According to HSE06 on r²SCAN+rVV10 geometries, P42/nmc tetragonal ZrO2, Mg on 3.12% of cation sites, compensating O vacancies on 1.56% of O sites (Zr31MgO63 SQS supercell, one configuration, matched to the polar phase's (111) plane at -2% biaxial strain, own lowest-energy orientation) (remark: not checked against measurements) has a theoretical energy band gap (counting any defect levels) of 5.7 eV.
According to HSE06 on r²SCAN+rVV10 geometries, ZrO2:Y (Pca2₁, 18.8% cation-site substitution, 4.69% of O sites vacant for charge balance) (σ = 0, single SQS configuration, Zr26Y6O61) (remark: not checked against measurements; the polar phase is strongly distorted; a more distorted form of the stress-free polar phase is lower) has a theoretical energy band gap (counting any defect levels) of 5.0 eV.